First-principles data

Task: estimate the RPBE + dilute-defect thermodynamics result for antisite–interstitial pair (Al_Cu + Cu_i) in AlCu [C2/m] (lowest-energy structure identified, lattice parameter β = 125°) (remark: not checked against measurements).
Answer: effective formation energy at 300 °C in the stoichiometric crystal 0.82 eV, Arrhenius formation energy at 300 °C in Al-rich material (0.2 at.% excess Al) 0.57 eV and Arrhenius formation energy at 300 °C in Cu-rich material (0.2 at.% excess Cu) 1.00 eV

Q: What does RPBE//rev-vdW-DF2 give for the elementary step CNH2* + * → NH2* + C* on Ru(10-15) (remark: not checked against measurements)?
A: The reaction energy E_rxn, non-interacting separate adsorbates is -0.72 eV.

Q: What does r²SCAN ΔSCF on r²SCAN+rVV10 geometries give for a surface Ru atom (bonded to H, 6 Al and 4 Ru; level with the adsorbate-free surface's top heavy atom; one of 2 alike) beside reacted B2H6 (split into B2H4 (on Ru) and 2 × H (on Ru)) on bare RuAl(110) surface (at a coverage of 1.00/nm²) (remark: its lab check passed, but had no case like this; its calibration, in a metal, may not carry over; other products may be lower)?
A: The E_B(Ru 3d5/2) (E_F = 0, calibrated to one experimental line) is 278.59 eV.

Task: estimate the RPBE//r²SCAN+rVV10 result for the etch step (*Si)2SiCl2 + HCl(g) → (*Si)SiCl3 + *SiH (HCl breaking the Si-Si back bond; once the site has reacted with 1 HCl) on Si(111) covered by 1 ML Cl (one per top Si atom) (surface area of 1.15 nm² per cell) (remark: r2SCAN+rVV10 missed its lab check on barriers; includes the strain of a crowded layer).
Answer: E_a from the adsorbed state 3.07 eV, energy of the TS referenced to the separated reactants 3.12 eV, activation barrier in the reverse direction 2.31 eV and highest overall barrier between any state and a later state on the energy profile 3.12 eV

Q: What does r²SCAN+rVV10 give for WF6 adsorbed on clean molybdenum (110) surface (A = 1.12 nm² per cell) (remark: the adsorbed molecule has a nearly broken bond)?
A: The molecular E_ads, negative for exothermic adsorption is -2.85 eV.

Q: What does r2SCAN give for an H atom (of a hydroxyl; nearest O at 0.999 and 1.64 Å; its O has Ga at 1.88 Å (which has 4 O), Ga at 2.12 Å (5 O), In at 2.39 Å (6 O)) at interstitial H (charge +1; as a hydroxyl; nearest metals Ga at 2.3 Å, Ga at 2.3 Å, Ga at 2.5 Å, Ga at 2.9 Å and In at 3.2 Å) in amorphous In-Ga oxide (In:Ga = 1:1) (remark: such values missed their lab check, which had only other elements; a learned potential made the glass)?
A: The ²H NMR quadrupolar coupling parameter C_Q is 0.193 MHz and the quadrupolar asymmetry parameter η_Q is 0.04.

Q: What does r²SCAN-D4//ωB97X-D3(BJ) give for the gas-phase dissociative ionization e⁻ + SnMe3(OH) → SnMe2(OH) + CH3⁺ + 2 e⁻ (remark: not checked against measurements)?
A: The minimum energy thermochemically required for the reaction at 0 K is 12.77 eV.

Q: What does ωB97M-V without VV10//ωB97X-D3(BJ) give for gaseous Ir(acac)3 (name: tris(acetylacetonato)iridium)?
A: The magnitude of the dipole moment is 0.01 D.

Q: What does HSE06 give for a C vacancy (V_C) near the interface of SiO2 with the polar basal faces of 4H-SiC (5.8 Å into 4H-SiC from interface 2 (C face, (000-1), 4H-SiC/SiO2), site bonded to 4 Si) (remark: one site in one model)?
A: The M_tot (spin) for charge state 0 is 0.00 μB and the R_min(Si-Si) across the vacancy (charge 0) is 2.70 Å.

Task: estimate the HSE06 on r²SCAN geometries result for a Zn atom (bonded to 4 O at 1.93 to 2.10 Å) in amorphous InGaZnO4 quenched at 270 K/ps (pristine structure from quench run 4) (remark: such values missed their lab check; a learned potential made the glass).
Answer: C_Q (e²qQ/h) of ⁶⁷Zn 26.2 MHz

Q: What does rev-vdW-DF2//r²SCAN+rVV10 give for MoCl5 adsorbed on a full inhibitor layer of trimethoxy(phenyl)silane (bound by SiPh(OMe)3 + H* → SiC8H11O2* + CH4O; 2.1 per nm²) on a-SiO2 (4.1 OH/nm²) (A = 1.45 nm² per cell) (remark: not checked against measurements; one patch of a glass that a learned potential made; the slab has a lower form)?
A: The molecular E_ads, negative for exothermic adsorption is -0.57 eV.

Q: What does PBE0-D3(BJ)//ωB97X-D3(BJ) give for the gas-phase electron-impact dissociative ionization PtO(OH) + e⁻ → OH⁺ + PtO + 2e⁻ (remark: not checked against measurements)?
A: The minimum energy thermochemically required for the reaction at 0 K is 16.30 eV.

Task: estimate the ωB97M-V//ωB97X-D3(BJ) result for gaseous ZrCl(NH2) (name: amidochlorozirconium) (remark: a ground state's spin is unsure).
Answer: ground-state 2S + 1 value 3

Task: estimate the transition-state theory on HSE06-D3(BJ)//r²SCAN+rVV10 result for the reaction O-H* + Ru(EtCp)2 → O-Ru(EtCp)* + EtCpH (Ru(EtCp)2 = bis(ethylcyclopentadienyl)ruthenium) at a full inhibitor layer of butylphosphonic acid (bound by BuPO3H2 + OH* → PC4H10O3* + H2O; 5.4 per nm²) on a-Al2O3 (7.2 OH/nm²) (at a gas pressure of 10 Pa, in a 1.11 nm² simulation cell) (remark: not checked against measurements; from a constrained structure, not a true saddle; one patch of a glass that a learned potential made; the reference layer relaxed to a lower form; the slab has a lower form; with estimated vibrations).
Answer: log10 of the forward rate constant from the adsorbed state (s⁻¹) at 250 °C -111.8

Task: estimate the scalar-relativistic LDA result for a free pair of neutral manganese and rubidium atoms (lowest state identified, spin-unrestricted SCF) (remark: unlike r2SCAN's).
Answer: net number of unpaired spins at a separation of 0.35 Å 2, net number of unpaired spins at a separation of 1.4 Å 2 and net number of unpaired spins at a separation of 3.25 Å 4

Task: estimate the RPBE-D3//r²SCAN+rVV10 result for AlMe3 adsorbed on hydroxylated hexagonal La2O3(0001), with 10.0 OH per nm² (intact molecule, surface coverage 0.83 nm^-2) (remark: not checked against measurements; one of several forms of this termination; counts from the monomer, though the vapour can be largely dimers; the surface is metastable, as it has a lower form; a bond of the surface opens).
Answer: adsorption energy E_ads (negative = exothermic) -1.80 eV